DFT results

AM05 predicts that a neutral nickel-site vacancy (VNi) (site 8 of 8) in γ-Ni31Si12 (43-site supercell, μ_Si at the Si-rich limit) (remark: doubtful: it includes the strain energy of another functional's geometry) has an energy of formation of 0.44 eV.
r²SCAN+rVV10 predicts that a neutral aluminum-site vacancy (VAl) (site 4 of 4) in ordered Ga0.5Al0.5As0.875Sb0.125 in Cm (32-atom host supercell, chemical potentials taken from the elemental phases) (remark: doubtful: it includes the strain energy of another functional's geometry) has an energy of formation of 3.93 eV.